formula & space group & case & functional & result \\
\hline
As2Au2CuK3 & C2/m & gap: HSE06, wavelength: 589, thickness: 500 & r2SCAN with spin-orbit coupling, by independent particles and with the shift to HSE06's gap & polarization anisotropy of the absorption onset with spin-orbit coupling 1.09 eV; solar cell efficiency limit η_max at 500 nm absorber thickness including spin-orbit interaction 29.8 %; high-frequency dielectric constant in the independent-particle approximation with spin-orbit coupling 8.65 \\
HfO2Se2Zr & R3 & gap: HSE06, wavelength: 589, thickness: 500 & r2SCAN with spin-orbit coupling, by independent particles and with the shift to HSE06's gap & polarization anisotropy of the absorption onset with spin-orbit coupling 0.01 eV; α at 589 nm with spin–orbit interaction 0.00 per μm; solar cell efficiency limit η_max at 500 nm absorber thickness including spin-orbit interaction 1.5 %; high-frequency dielectric constant in the independent-particle approximation with spin-orbit coupling 7.42; Abbe number νd with spin-orbit interaction included 13.6 \\
CsYCdSe3 & Cmcm & gap: HSE06, wavelength: 589, thickness: 500 & r2SCAN with spin-orbit coupling, by independent particles and with the shift to HSE06's gap & polarization anisotropy of the absorption onset with spin-orbit coupling 0.08 eV; α at 589 nm with spin–orbit interaction 0.00 per μm; solar cell efficiency limit η_max at 500 nm absorber thickness including spin-orbit interaction 3.7 %; high-frequency dielectric constant in the independent-particle approximation with spin-orbit coupling 5.20; Abbe number νd with spin-orbit interaction included 11.1 \\